{"formula": "Ta4Nb3", "sg": "P6/mmm", "case": "-2.4% biaxial strain in the (0001) plane", "xc": "PBEsol", "near-Fermi-level density of states (DOS, window half-width ≈ 0.2 eV) [states/eV per atom]": 0.829, "energy relative to the unstrained structure [meV per atom]": 23.95, "half-trace of the in-plane stress tensor (compression negative) [GPa]": -9.738}
{"formula": "tetragonal AgHg2AlTe4", "sg": "I-42m", "case": "at 1.5 gigapascals", "xc": "HSE06", "calculated energy band gap [eV]": 1.02}